First-principles data

With r2SCANh, we obtain for Pb6H18F2N2Pd [C2/m, #12] a theoretical energy band gap of 2.27 eV. With MS1, we obtain for NbSn3S5Se3 [Cm] a theoretical energy band gap of 0.00 eV. Calculations on AlMgAg2Sc4 [R-3m, #166] (uniaxial ε_[11-20] = +2.25%, ε⊥ = 0) with DFT (r2SCAN) yield a theoretical energy band gap of 0.00 eV. With B3PW91, we obtain for SnSrSb2O8 [C2/m, #12] a theoretical energy band gap of 3.53 eV. Calculations on GeSb2Te4 [R-3m, #166] (ε_biax = +3% in the (0001) plane) with DFT-PBEsol yield a theoretical energy band gap of 0.00 eV. With v2-sregTM, we obtain for C6H8N2S2 [P21/c, #14] (under 4.5 GPa) a theoretical energy band gap of 1.36 eV. Calculations on Co3Zn4 [R-3m] (on the lattice of Ir3Zn4) with HISS yield a theoretical energy band gap of 0.00 eV. With HSEsol, we obtain for Ag3Sb2 [Ibam, #72] a theoretical energy band gap of 0.00 eV. Calculations on Fe5Pb [P4/mmm] (no spin) with hybrid DFT (HSE06) yield a theoretical energy band gap of 0.00 eV. With DFT (r2SCAN), we obtain for AlTa2Ti3C2 [P3m1, #156] a theoretical energy band gap of 0.00 eV. With HSEsol, we obtain for BiAlMg2O6 [R3, #146] (ε_biax = +1.6% in the (0001) plane) a theoretical energy band gap of 3.02 eV. With GW (G0W0 from r2SCAN), we obtain for Nb5LaK2O15 [P4/mbm, #127] (ε_biax = -3.6% in the (001) plane) a theoretical energy band gap of 3.17 eV.